At the HISS+SOC level, IrRuPt8Ni2Si8 (#6) shows a density of states N(E) averaged over approximately E_F ± 0.4 eV of 0.299 states/eV per atom. According to HSE06, TaWMo4Al2 (#166) has a density of states N(E) averaged over approximately E_F ± 0.4 eV of 0.789 states/eV per atom. According to PBEsol, Pb substituting for Y in ThSi2-type YSi2 (I41/amd) (1 in 10) has a density of states N(E) averaged over approximately E_F ± 0.4 eV of 0.431 states/eV per atom. At the HSE06 level, TiRh4Zn2Ge (P4/mmm) shows a density of states N(E) averaged over approximately E_F ± 0.4 eV of 0.230 states/eV per atom. According to r2SCAN, YMn7O12 (#204) (remark: not the ground state) has a density of states N(E) averaged over approximately E_F ± 0.4 eV of 0.162 states/eV per atom, an electron spin polarization in an energy window around E_F of 99.43 % and a maximum site-projected spin moment of 3.620 Bohr magnetons. At the PBEsol level, a Zr_Sc center (14-fold site) in Sc4PtCu2Ga (#166) (sublattice concentration 1/16) shows a density of states N(E) averaged over approximately E_F ± 0.4 eV of 0.705 states/eV per atom. At the PBEsol level, a Fe_Mn center in SrMnP (#129) (sublattice concentration 1/8) shows a density of states N(E) averaged over approximately E_F ± 0.4 eV of 0.727 states/eV per atom, an electron spin polarization in an energy window around E_F of -31.05 % and a maximum site-projected spin moment of 1.613 Bohr magnetons. According to HSE06, a neutral V_Au center (next to 8 Au, 2 Ga and 2 Zn) in Au6ZnGa (#12) (32 atoms per supercell) (remark: doubtful) has a density of states N(E) averaged over approximately E_F ± 0.4 eV of 0.224 states/eV per atom. At the r²SCAN+D3(BJ) level, HfTiSSe2Te (Pm) shows a density of states N(E) averaged over approximately E_F ± 0.4 eV of 0.233 states/eV per atom and a mixing energy relative to Hf2SSe2Te and Ti2SSe2Te in the Pm structure of 3.512 meV per atom. At the r2SCAN level, a Sc_Rh center in PdRhSe3 (#148) (sublattice concentration 1/6) shows a density of states N(E) averaged over approximately E_F ± 0.4 eV of 0.527 states/eV per atom. At the HSE06 level, a neutral W_Mo center (site 2 of 3) in Ta2W2Mo3P7 (#156) (56 atoms per supercell) (remark: doubtful) shows a density of states N(E) averaged over approximately E_F ± 0.4 eV of 0.279 states/eV per atom. According to HSEsol, a neutral La_i center in LaPtSb (#186) (24 atoms per supercell) has a density of states N(E) averaged over approximately E_F ± 0.4 eV of 0.349 states/eV per atom. According to r2SCAN, Ta16Cu2Au2Al3Ga (#97) has a density of states N(E) averaged over approximately E_F ± 0.4 eV of 0.615 states/eV per atom and a mixing energy relative to Ta8CuAuGa2 and Ta8CuAuAl2 in the P422 structure of -5.100 meV per atom. According to AM05, a neutral V_Ba center in Ba2SnBiO6 (#225) (40 atoms per supercell) (remark: doubtful) has a density of states N(E) averaged over approximately E_F ± 0.4 eV of 0.085 states/eV per atom. According to HSE06, a Ni_Cu center in Sr2Pt4CuAl3 (#115) (sublattice concentration 1/4) has a density of states N(E) averaged over approximately E_F ± 0.4 eV of 0.382 states/eV per atom. According to PBEsol, MgYHgIn (#44) has a density of states N(E) averaged over approximately E_F ± 0.4 eV of 0.327 states/eV per atom. At the rMS-RPBEl level, Zr5Al (#189) shows a density of states N(E) averaged over approximately E_F ± 0.4 eV of 0.935 states/eV per atom. According to HSE06, a Hf_Zr center (next to 1 N) in Zr2Nb2CN (#99) (doped with 5.56% hafnium) has a density of states N(E) averaged over approximately E_F ± 0.4 eV of 0.422 states/eV per atom. According to HSE06, 1T-PtTe2 has a density of states N(E) averaged over approximately E_F ± 0.4 eV of 0.298 states/eV per atom. At the MS-PBEl level, SrCaRu2O6 (#38) shows a density of states N(E) averaged over approximately E_F ± 0.4 eV of 0.606 states/eV per atom. According to HSE06, Hf4GaAsN2 (#187) has a density of states N(E) averaged over approximately E_F ± 0.4 eV of 0.250 states/eV per atom. According to OFR2, Mg3La4Y (#123) has a density of states N(E) averaged over approximately E_F ± 0.4 eV of 1.242 states/eV per atom. According to MS-PBEl, Ta2NbSe3 (#155) has a density of states N(E) averaged over approximately E_F ± 0.4 eV of 0.688 states/eV per atom. According to PBEsol, a sheet of Hf3ZrTiSe9Cl (far pair) has a density of states N(E) averaged over approximately E_F ± 0.4 eV of 0.349 states/eV per atom and an energy of the pair relative to the two isolated defects of 0.127 eV. According to PBEsol, Mg9InSn2 (#123) (remark: doubtful) has a density of states N(E) averaged over approximately E_F ± 0.4 eV of 0.362 states/eV per atom. According to HISS, In substituting for Ti in Ti2GaN (P63/mmc) (25% In) has a density of states N(E) averaged over approximately E_F ± 0.4 eV of 0.303 states/eV per atom. At the vdW-DF-cx level, a Na_Cr center in C15 NbCr2 (#227) (sublattice concentration 1/16) shows a density of states N(E) averaged over approximately E_F ± 0.4 eV of 0.948 states/eV per atom. According to r2SCAN, a neutral C vacancy (site 1 of 3) in Ti3V3C5N (P4/mmm) (48-atom cell) (remark: doubtful) has a density of states N(E) averaged over approximately E_F ± 0.4 eV of 0.427 states/eV per atom, an electron spin polarization in an energy window around E_F of 1.45 %, a total spin moment per cell of 0.555 Bohr magnetons and a maximum site-projected spin moment of 0.939 Bohr magnetons. According to PBEsol, a neutral Pd_Ag center in PtPdAgAl (#99) (32 atoms per supercell) has a density of states N(E) averaged over approximately E_F ± 0.4 eV of 0.287 states/eV per atom. According to r²SCAN+SOC, a neutral Mg_Sr center (14-fold site) in Sr3Mg4Au4 (#71) (33 atoms per supercell) has a density of states N(E) averaged over approximately E_F ± 0.4 eV of 0.443 states/eV per atom. At the r2SCAN level, a neutral Pt_Ta center in Ta4FePt (#124) (24 atoms per supercell) shows a density of states N(E) averaged over approximately E_F ± 0.4 eV of 0.821 states/eV per atom. According to HISS, a neutral V_Ni center in SrNi2Si2 (#139) (25 atoms per supercell) has a density of states N(E) averaged over approximately E_F ± 0.4 eV of 0.388 states/eV per atom.